Calculated properties

Within HSE, Sc5Co4In (P4/mmm) is found to have a largest spin moment on one atom of 1.660 μB.
Within r²SCAN, Ni2Co2RuSi10 (R3m) is found to have a density of states within about 0.4 eV of the Fermi level of 0.253 states/eV per atom.
SbSe2 (P6_3/mmc) was studied in r2SCAN+D3(BJ), where its density of states within about 0.2 eV of the Fermi level equals 0.499 states/eV per atom and its energy relative to the C2/m structure equals 260.2 meV/atom.
Within GGA-PBEsol, NiYO2 (P4/mmm) (constrained to the LaNiO2 lattice) (remark: doubtful) is found to have a net magnetic moment of 0.05 μB per atom.